Computed values

Q: What does B2GP-PLYP-D3(BJ)//ωB97X-D3(BJ) give for the gas-phase dissociative electron attachment e⁻ + MnCp(OH) → Mn(OH)⁻ + Cp (remark: not checked against measurements)?
A: The thermochemical threshold energy at 0 K is 2.36 eV.